Computed values

[r2SCAN+D4] Sb6As2Te3 [R-3m]: ρ_calc = 6.47 g/cc, electronic DOS g(E_F) = 0.061 per eV per atom
[r2SCAN meta-GGA] YAg2Al3 [P6/mmm]: ρ_calc = 5.72 g/cc, signed distance to the hull of all other phases (positive above) = -1 meV per atom, cohesive energy = 3.80 eV/atom, electronic DOS g(E_F) = 0.24 per eV per atom
[r2SCAN meta-GGA] ZrTaN3 [Pnma]: ρ_calc = 9.83 g/cc, signed distance to the hull of all other phases (positive above) = 75 meV per atom, cohesive energy = 7.05 eV/atom, electronic DOS g(E_F) = 0.08 per eV per atom
[r2SCAN+rVV10] brookite titanium dioxide: ρ_calc = 4.15 g/cc, signed distance to the hull of all other phases (positive above) = -144 meV per atom, cohesive energy = 6.91 eV/atom; vs experiment: density 4.12 g/cm³ (brookite, X-ray); TiO2 (phase not stated): cohesive energy 1913 kJ/mol, or 6.609 eV per atom (atomisation enthalpy at 298 K)